Calculated properties

Calculations on cubic Rb$_{2}$LiAlF$_{6}$ (Fm$\bar{3}$m, No. 225) with DFT-r2SCAN yield a r2SCAN-calculated ε$_{inf}$ of 2.11. With DFT-r2SCAN, we obtain for cubic cesium magnesium bromide (CsMgBr3) (Pm-3m) a r2SCAN-calculated ε$_{inf}$ of 3.22. Calculations on monoclinic LaLuO$_{2}$F$_{2}$ (P2/c, No. 13) with DFT-r2SCAN yield a r2SCAN-calculated ε$_{inf}$ of 3.22. Calculations on RbOCN (Pbcm) with DFT-r2SCAN yield a r2SCAN-calculated ε$_{inf}$ of 2.34. With DFT-r2SCAN, we obtain for trigonal GaHfS$_{3}$ (P3m1, No. 156) a r2SCAN-calculated ε$_{inf}$ of 6.85. With DFT-r2SCAN, we obtain for Tl6SnI10 (R3) a r2SCAN-calculated ε$_{inf}$ of 6.56. With DFT-r2SCAN, we obtain for tetragonal Ag$_{2}$MgSiSe$_{4}$ (I$\bar{4}$2m, No. 121) a r2SCAN-calculated ε$_{inf}$ of 6.26. Calculations on rhombohedral KCaCl$_{3}$ (potassium calcium trichloride) (R$\bar{3}$, No. 148) with DFT-r2SCAN yield a r2SCAN-calculated ε$_{inf}$ of 2.40.